When MgCu$_2$SiSSe$_3$ (space group No. 8) is calculated with DFT-PBEsol, the direction-averaged hole mass m$_h$ (harmonic mean) is 0.390 m₀, the polycrystalline shear modulus in the Voigt-Reuss-Hill approximation is 25.51 GPa, the E$_{Hill}$ is 68.40 GPa, the Poisson's ratio (Hill) is 0.341 and the v$_L$ (polycrystal) is 4.843 km s⁻¹.

When LiScTe2 (space group P-3m1) is calculated with DFT-r2SCAN, the direction-averaged hole mass m$_h$ (harmonic mean) is 0.293 m₀.

We ran rVV10 on InGaTeS$_2$ (space group No. 36) and found that its direction-averaged hole mass m$_h$ (harmonic mean) is 0.539 m₀, its polycrystalline shear modulus in the Voigt-Reuss-Hill approximation is 18.15 GPa, its E$_{Hill}$ is 46.32 GPa, its maximum phonon frequency at Γ (simulation cell) is 348.1 cm-1, its ΔE$_{mix}$ vs. Cmc21 InGaTe$_3$ and Cmc21 InGaS$_3$ is -0.103 meV atom⁻¹ and its Poisson's ratio (Hill) is 0.276.

When K$_5$AuO$_2$Se (space group No. 123) is calculated with mBJ (remark: doubtful), the direction-averaged hole mass m$_h$ (harmonic mean) is 3.464 m₀.